Crystal, Space group, System, Theory, Remark, Result
the reaction CH3NH* → CH2NH* + H* on N-terminated ε-TaN(10-11), -, -, r²SCAN+rVV10//rev-vdW-DF2, not checked against measurements, Δ_rE for separately adsorbed species -0.98 eV
gas-phase dissociative electron attachment e⁻ + SiCl3(acac) → SiCl3⁻ + acac, -, acac: acetylacetonato, B2GP-PLYP-D3(BJ)//ωB97X-D3(BJ), not checked against measurements, thermochemical reaction threshold ΔE(0 K) 1.37 eV
"amorphous multicomponent oxide with In, Ga and Zn cations in a mole ratio of 4:1:1", -, "In atom (bonded to 5 O; 2.52 Å from the defect) at interstitial H (charge -1; as a hydroxyl; nearest metals Zn at 2.3 Å, Ga at 2.5 Å, In at 2.5 Å, Zn at 2.7 Å and Ga at 2.8 Å)", r2SCAN meta-GGA, "such values missed their lab check, which had only other elements; a learned potential made the glass; it may ionize in a larger cell; metals trap two of the electrons, and in HSE06 such forms are almost never as stable as charge +1", ¹¹⁵In NMR quadrupolar coupling parameter C_Q -188 MHz; electric-field-gradient (EFG) asymmetry η 0.48
Ni replacing Si at a (011) twin boundary in NiSi (MnP-type), -, 3.01 solute atoms per nm², LAK + Landauer transport, the same calculation in r2SCAN missed its lab check on pure metals' clean boundaries; the solute hardly binds there; the solute's site lies off the boundary plane; the solute changed the boundary's structure; may not be converged, solute contribution to the specific grain boundary resistance 0.87 fΩ m²; areal resistance 2.75 fΩ m²; average electron reflection coefficient 60.7 %; G/A (Landauer) 0.2202 ×10¹⁵ S/m²
H3O⁺-assisted cleavage of the Si–O bond by H3PO4 in water for the Si(OSiH3)2(OH)-OSiH3 cluster model of SiO2, -, "3 further explicit waters, etchant at 1 mol/L, its parts already together, associative path", r²SCAN-D4/SMD//B3LYP-D4, this method missed its lab check; the change with temperature is unreliable, "log₁₀(k_TST/s⁻¹) per bond (80 °C, [preassociated etchant] = 1 M) 1.5; log₁₀(k_TST/s⁻¹) per bond (160 °C, [preassociated etchant] = 1 M) 1.5"
rock-salt ZnO doped with 4.17 at.% Ca (cation basis), -, "stress-free, one quasi-random Zn46Ca2O48 cell", r²SCAN+rVV10, the same calculation in HSE06 missed its lab check, computed band gap (counting any defect levels) 1.7 eV
RhAl, Pm-3m, "free-standing 1.04 nm thick (100) film, 7 atomic layers, both faces Al-terminated, 300 K, current along [011]", PBEsol + non-self-consistent spin-orbit coupling on rescaled r²SCAN geometries, "not checked against measurements; the relaxation wasn't fully converged; functionals differ widely on its moments; run without spin, though it may be magnetic", "ballistic conductance normalised to width 9.95 G₀/nm; ballistic conductance per unit cross-sectional area 0.741 ×10¹⁵ S/m²; ballistic conductance per unit area relative to bulk 1.76; conductivity ratio σ/σ_bulk assuming equal, constant relaxation times 0.949"
rutile TiO2 with 2 Bi_Ti and 1 V_O per 16-f.u. cell, -, "lowest arrangement found, stress-free, space group Cm, the ideal rutile cell's axes a ≤ b, single domain at 0 K and fixed strain", DFT (PBEsol), "the same calculation in r2SCAN+rVV10 missed its lab check; the rutile cell can't hold a distortion that may lower it; seems to include a switch that may be irreversible; the cell is polar, so this may be a frozen ferroelectric's response; undoped rutile TiO2 comes out much too soft", "secant permittivity along c between ±1 MV/cm 361; induced polarization P_ind at E = 1 MV/cm (along c, stiffer polarity) 11.31 μC/cm²; electrostatic energy density stored under a c-axis field of 1 MV/cm in the stiffer sense 5.01 J/cm³; P_ind (1 MV/cm, c axis, softer polarity) 52.44 μC/cm²; c-axis energy storage density (ESD) at 1 MV/cm for the softer polarity 11.74 J/cm³"
second transition state in the aqueous oxidation of the Si-Si bond of Si(SiH3)2(OH)-SiH3 (a cluster model of silicon) by HO2⁻, -, "4 further explicit waters, etchant at 1 mol/L, multistep oxidation; at this point: Si-O forms, Si-Si breaks, O-O breaks and H transfer", ωB97M-V/SMD//B3LYP-D4, -, WBI of the Si–Si bond to the leaving group 0.64; IAO atomic charge at the Si centre 0.79 e; q_IAO(leaving Si) 0.25 e
dissociative electron attachment to gas-phase LuOCl yielding LuO⁻ + Cl, -, -, PBE0-D3(BJ)//ωB97X-D3(BJ), not checked against measurements, thermochemical reaction threshold ΔE(0 K) 2.88 eV
H_O in low-density a-InGaZnO4 (5.53 g/cm³), -, -, r2SCAN meta-GGA, "a learned potential made the glass; not checked against measurements; leaves out levels buried in the valence band; some of its traps are shallow in r2SCAN, and may ionise in a larger cell", "scatter (standard deviation) over sites of the occupied Kohn-Sham defect level, q = -1 0.32 eV"
non-crystalline In-Zn oxide of metal composition In:Zn = 1:3, -, "Zn atom (bonded to 5 O at 2.02 to 2.36 Å), defect-free, quenched sample 2", r²SCAN with semicore states, such values missed their lab check; a learned potential made the glass, C_Q(⁶⁷Zn) 16.5 MHz
MoF(ads) on F-precovered Mo(110) with an F areal density of 10.7 × 10^14 cm⁻², -, 1.12 nm² cell, r²SCAN+rVV10//rev-vdW-DF2, "the same calculation in rev-vdW-DF2 missed its lab check on clean surfaces; the layer rearranges into a higher form than its reference, and a lower one may exist; the layer has a lower arrangement that the search missed", "formation energy (reference species: Mo(s), HF(g), H2(g)) 0.24 eV; shift in adsorption energy vs. the clean surface (positive if weaker) 0.65 eV"
interstitial O near the interface of amorphous SiO2 on amorphous InGaZnO4, -, "1.7 Å into the amorphous InGaZnO4 from interface 2, bonded to 1 O at charge +2, bonded to 1 Ga + 1 In + 1 Zn at charge -2", HSE06 hybrid DFT, one site in one model; a metastable level; not converged with the cell's size; this method missed its lab check, thermodynamic transition level ε(-1/-2) relative to the valence band maximum of amorphous InGaZnO4 1.49 eV; E_CBM(a-InGaZnO4) − ε(-1/-2) 1.13 eV; thermodynamic transition level ε(-1/-2) relative to the valence band maximum of amorphous SiO2 2.66 eV; E_CBM(a-SiO2) − ε(-1/-2) 4.81 eV
gaseous CFBr2I, -, name: dibromofluoroiodomethane, ωB97M-V//ωB97X-D3(BJ), -, proportion of I 5p character in the vertically ionised molecular orbital 80 %; proportion of Br 4p character in the vertically ionised molecular orbital 20 %; r.m.s. radius of the orbital that loses an electron on vertical ionisation 2.0 Å
"La,Si-codoped polar orthorhombic (Pca2_1) ZrO2 with La on 12.5% and Si on 6.25% of the cation sites and compensating vacancies on 3.12% of the O sites", -, "stress-free, one quasi-random Zr26La4Si2O62 cell", DFT-LDA, not checked against measurements; the polar phase is strongly distorted, B_VRH 182 GPa; arithmetic mean of the Voigt and Reuss shear moduli 71 GPa
non-crystalline TiO2, -, "reaction Ti-O + NH3 → Ti-NH2 + H-O of one molecule with one Ti-O bond, at one 1.78 Å bond picked for a low transition state, with the attacked Ti bonded to 5 O, and the leaving O to 2 Ti at an angle of 131° to the bond", r²SCAN+rVV10, a learned potential made the glass, zero-point correction ΔE_ZPE for the intact molecule adjacent to the bond before reaction (vs. isolated molecule and pristine glass) 0.15 eV
elementary reaction Si2H6* → SiH3SiH2* + H* on Si-terminated MoSi2(112) (tetragonal phase) at a preadsorbed Si coverage of 16.9 nm⁻², -, 1.24 nm² cell, harmonic transition-state theory on r²SCAN+rVV10//rev-vdW-DF2, the same calculation in rev-vdW-DF2 missed its lab check on clean surfaces' barriers; the surface itself rearranges; the layer rearranges into a lower form than its reference; the layer has a lower arrangement that the search missed; counts from the reactant's rearranged layer, "log10 of the forward rate constant in s⁻¹ at 200 °C 8.3; log10 of the forward rate constant in s⁻¹ at 300 °C 9.0; log10 of the forward rate constant in s⁻¹ at 400 °C 9.4; log₁₀(k_−1/s⁻¹), reverse step, per site with θ = 1 for each reacting adsorbate, T = 300 °C -3.6"
bixbyite In2O3, -, "point defect Hf_In, on the 24d site with 6 O neighbours at a mean 2.19 Å", DD-RSH-CAM, -, "shortest Hf–O bond length, q = +1 2.07 Å; distance of the Hf atom from the lattice site, charge +1 0.00 Å"
"vacancy-compensated Na-doped wurtzite ZnO (Na on 4.17% of cation sites, vacancies on 2.08% of O sites)", -, "stress-free, one quasi-random Zn46Na2O47 cell", r2SCAN meta-GGA, not checked against measurements, "thickness-extensional coupling factor squared, k_t² 8.7 %"
single N-for-O substitution in an amorphous oxide with cation composition In:Ga:Zn = 2:3:1, -, "at an O site originally bonded to Ga at 1.83 Å, In at 2.01 Å, In at 2.33 Å", HSE06 hybrid DFT, "a learned potential made the glass; not checked against measurements, and a related check on crystals missed; a single hole may be bound too weakly; one site in one model", (0/+) CTL below the CBM 1.29 eV; (-/0) CTL below the CBM 1.00 eV; (0/+) CTL above the VBM 1.54 eV; (-/0) CTL above the VBM 1.83 eV
zinc-blende GeSi, -, "point defect B_Si, ordered model, charge -1, no free-carrier scattering, 1e20 defects/cm³", HSE06 (partly with r²SCAN force constants) + T-matrix and Boltzmann transport, "the same calculation in r2SCAN missed its lab check on dopants that give free carriers; the real, disordered material conducts heat much less well", phonon thermal conductivity k_ph at 300 K for a Casimir length of 20 nm 9.38 W/(m·K); phonon thermal conductivity k_ph at 300 K for a Casimir length of 100 nm 23.4 W/(m·K); phonon thermal conductivity k_ph at 300 K for a Casimir length of 1000 nm 55.4 W/(m·K)
Al, "Fm-3m, no. 225", "Cr solute substituting for Al at the edge dislocation with Burgers vector 1/2⟨110⟩, Burgers vector 1/2⟨110⟩, line along ⟨112⟩, glide plane (111), one defect per 9.8 Å of line", RPBE on PBEsol geometries, the same calculation in r2SCAN missed its lab check, "defect–dislocation interaction energy, with attraction counted as positive 0.03 eV"
second intermediate in the aqueous cleavage of the Si-H bond of Si(SiH3)(PH2)(OH)-H (a cluster model of silicon with phosphorus) by F⁻, -, "3 further explicit waters, etchant at 1 mol/L, associative path; at this point: with the bond broken and a new group on the center", ωB97M-V/SMD//B3LYP-D4, -, IAO atomic charge at the Si centre 1.23 e; q_IAO(leaving H) -0.60 e; Wiberg index of the Si–F bond just formed 0.59